[HISS] α-quartz GeO2 (P3121), interstitial H, net spin 0 μB at charge +1 and 1 μB at charge 0 (remark: one charge is never the lowest (negative U)): ΔQ (+1/0) = 6.52 amu^½ Å, largest shift in atomic position between the relaxed +1 and 0 charge states = 0.49 Å
[DFT-PBEsol] wurtzite ZnO:Y with 12.5% cation-site substitution and 6.25% of cation sites vacant for charge compensation, fully relaxed, single Zn₃₉Y₆O₄₈ SQS (remark: the same calculation in r2SCAN+rVV10 missed its lab check): high-frequency dielectric constant perpendicular to the c axis = 4.70, ε∞,∥ = 4.80
[DFT-r2SCAN] W (Im3̄m, no. 229), ordered Pt-for-W substitution (1 per 16 W sites), W₁₅Pt (Pm-3m), neutral cell, [100] uniaxial tension with lateral and shear stresses relaxed: spacing of the W-W neighbours stretched most by the load at 0% strain in tension = 3.199 Å, spacing of the W-W neighbours stretched most by the load at 1% strain in tension = 3.234 Å, spacing of the W-W neighbours stretched most by the load at 2.5% strain in tension = 3.286 Å, spacing of the W-W neighbours stretched most by the load at 5% strain in tension = 3.377 Å, spacing of the W-W neighbours stretched most by the load at 7.5% strain in tension = 3.469 Å, spacing of the W-W neighbours stretched most by the load at 10% strain in tension = 3.569 Å
[RPBE//rev-vdW-DF2] the reaction NH3* → NH2* + H* on Mo(110) precovered with 1.8 CH2CHCHCH2 per nm², 1.12 nm² cell (remark: the layer has a lower arrangement that the search missed): activation energy (Ea) relative to the adsorbed reactant state = 0.84 eV, reverse reaction barrier with respect to separately adsorbed products = 1.72 eV, transition-state energy relative to that on the clean surface, both referenced to the gas phase = 0.18 eV
[DFT-PBEsol] hydroxylated (1̄11) face of monoclinic-phase HfO₂ with singly coordinated OH at 2.3 nm⁻² and bridging OH at 2.3 nm⁻², band of the antisymmetric Hf-O stretch of O bonded to three Hf and W (mixed with the Hf-F stretch of F bonded to Hf and W; one mode per cell) at the reacting site after the step O-H* + WF6 → O-WF5* + HF, 1.3 nm² per periodic cell (remark: not checked against measurements; other bonds also changed, which the equation doesn't show; the product may have lower forms): IR intensity per cell with the field normal to the surface = 1.5 km/mol
[DFT-r2SCAN] a-InGaZnO (In:Ga:Zn = 2:3:1), O atom (bonded to 1 Ga and 3 Zn; 3.22 Å from the defect) at interstitial H (charge -1; as a hydroxyl; nearest metals Zn at 2.4 Å, Zn at 2.5 Å, In at 2.6 Å, Ga at 2.9 Å and Ga at 3.3 Å) (remark: such values missed their lab check; a learned potential made the glass; metals trap two of the electrons, and in HSE06 such forms are almost never as stable as charge +1; includes a lasting rearrangement of the glass): ¹⁷O NMR quadrupolar coupling parameter C_Q = 3.02 MHz, quadrupole asymmetry parameter η = 0.55
[LAK with a full core hole on r2SCAN geometries] a-InGaZnO (In:Ga:Zn = 1:3:6), O atom (neighbours Zn at 2.04 Å (which has 5 O), Zn at 2.07 Å (4 O), In at 2.08 Å (5 O), Zn at 2.15 Å (4 O); 2.41 Å from the defect) at an O vacancy (charge +2; the missing O was bonded to 1 In and 3 Zn; nearest metals Zn at 2.2 Å, Zn at 2.2 Å, Zn at 2.3 Å, In at 2.4 Å and Zn at 3.0 Å) (remark: such values missed their lab check; a learned potential made the glass; includes a lasting rearrangement of the glass): O K-edge XAS onset shift vs. the same atom in the defect-free structure = -0.11 eV, centre-of-gravity shift of the O K-edge absorption spectrum with respect to the same atom in the defect-free cell = 0.24 eV
[LAK on r2SCAN geometries] am-Ga₂O₃, O atom (bonded to 3 Ga at 1.85 to 1.94 Å), non-defective cell, melt-quench realization 6 (remark: such values missed their lab check; a learned potential made the glass): ¹⁷O NMR quadrupolar coupling parameter C_Q = 4.05 MHz